Computed values

Formula, Symmetry, Functional, Mass density [g/cm3], ⟨d_NN⟩ [Å], Unit-cell parameter a [Å], Average of the 12 shortest interatomic distances from the Pb site [Å], measured
cubic lead titanium oxide, "Pm-3m, no. 221", DFT-PBE, 8.060, 2.148, 3.967, 2.805, a = 3.96 Å (cubic perovskite); PbTiO3 (P4mm): density 7.9 g/cm³ (single crystal)